Calculated properties

bare Ru(0001) versus amorphous TiO2 with 4.1 OH per nm², initial uptake of bis(ethylcyclopentadienyl)ruthenium after the inhibitor 3-hexyne (100 Pa; a full layer wherever it stays), precursor at 10 Pa by transition-state theory on optB88-vdW//r²SCAN+rVV10 (no better than guessing on published processes) (remark: r2SCAN+rVV10 missed its lab check on sticking probabilities; first steps on ideal surfaces, not a film's selectivity; one patch of a glass that a learned potential made; the limits are for a further step that takes 1 s or no time; this approach missed its lab check on selectivity; uptake on Ru(0001) is rough; uptake on TiO2 is rough) => lower bound on log10 of the ratio of uptake rates, Ru(0001) to TiO2, at 150 °C -17.2, log10(uptake rate on Ru(0001) / uptake rate on TiO2) at 150 °C, upper limit -5.8